Simulation summary

monoclinic AlGa2InO6 (#15) was studied in HSE06, where its calculated band gap equals 3.88 eV.
Within r2SCAN, the (0 1 0) surface plane of monoclinic LaRb3Cl6 (#12) (t_film = 8.0 Å) is found to have a calculated band gap of 5.25 eV.
Within HSE12s, the (1 1 0) surface plane of monoclinic V2Ti3N4 (#12) (t_film = 11.1 Å) is found to have a calculated band gap of 0.00 eV.
Within HSE06, the (0 1 0) surface plane of monoclinic Ca5SrO6 (#12) (t_film = 5.1 Å) is found to have a calculated band gap of 2.38 eV.
Within HSE06, the (0 0 1) surface plane of monoclinic Sn2Sr5 (#15) (t_film = 8.4 Å) is found to have a calculated band gap of 0.26 eV.
rhombohedral InSc2Se (#166) was studied in r²SCAN+SOC, where its calculated band gap equals 0.00 eV.
The (1 1 0) surface plane of Heusler AlCo2Zr (t_film = 10.6 Å) was studied in HSE06, where its calculated band gap equals 0.00 eV.
tetragonal BeSiSb2 (#122) was studied in HSE06, where its calculated band gap equals 0.96 eV.